Calculated properties

1. zincblende SiC, (1 1 0) surface plane, hydrogen-terminated film, 7.7 Å thick: DFT (r2SCAN) VBM depth below vacuum 5.3 eV
2. CuPt-ordered GaP0.5As0.5, (11-20) surface plane, 7.8 Å thick film: DFT (PBE) VBM depth below vacuum 5.2 eV
3. Ga3PBi2 in Imm2, (1 0 0) surface plane, 8.5 Å thick film: DFT (LDA) VBM depth below vacuum 4.6 eV
4. β-Si3N4, (0001) surface plane, 5.9 Å thick film: PBE0@PBE VBM depth below vacuum 7.4 eV